Computed values

When Sr3Al2W2O12 (space group P-4m2, no. 115) is calculated with r2SCAN, the density is 6.49 g/cm³, the signed distance to the hull of all other phases (positive above) is 54 meV/atom and the atomisation energy per atom is 6.29 eV/atom.

When ZrTiCu2 (space group Fm-3m, no. 225) is calculated with r2SCAN, the enthalpy of formation is -0.10 eV/atom.

We ran r2SCAN+rVV10 on Mn3Ni4Be2Bi (space group P4/nmm, no. 129) and found that its highest magnetic moment on any atom is 3.61 μB, its saturation magnetisation μ_0M_s is 0.00 T, its unsigned degree of spin polarisation at EF is 0.0 % and its energy of the lowest non-ferromagnetic order relative to the ferromagnetic state is -174.9 meV per magnetic atom.

When wurtzite MgS (space group P63mc) is calculated with r2SCAN, the density is 2.06 g/cm³, the signed distance to the hull of all other phases (positive above) is 23 meV/atom and the atomisation energy per atom is 3.99 eV/atom. Experiment gives MgS (Fm-3m) a cohesive energy of 739 kJ/mol (heats of formation). Experiment gives MgS (cubic, Fm-3m) a density of 2.68 g/cm³ (theoretical density).

When Fe2VSi (space group Fm-3m) is calculated with r2SCAN, the density is 7.10 g/cm³, the signed distance to the hull of all other phases (positive above) is -21 meV/atom, the atomisation energy per atom is 5.03 eV/atom and the DOS at the Fermi level is 0.36 per eV per atom.

We ran r2SCAN+U on KFe2O3 (space group Cm, no. 8) and found that its highest magnetic moment on any atom is 3.98 μB and its saturation magnetisation μ_0M_s is 0.00 T.

When LaPt (space group Cmcm) is calculated with PBE, the enthalpy of formation is -1.17 eV/atom. When LaPt (Cmcm) is measured, the formation enthalpy is -199 kJ/mol (298 K, high temperature calorimetry).

When Ga(OH)F2 (space group C2/c, no. 15) is calculated with r2SCAN, the mean atomic volume is 9.2 Å3/atom.